DFT results

According to DFT-HSE06, an O vacancy with 2 N in place of 2 O beside it near the interface of amorphous Al2O3 on β-Ga2O3(-201) (1.1 Å on the β-Ga₂O₃ side of interface 1) (remark: one site in one model; the defect moves or rebonds away from this site; this method missed its lab check) has an isotropic 14N hyperfine splitting constant of the atom bearing the most spin density, in the +1 charge state of 31.3 MHz.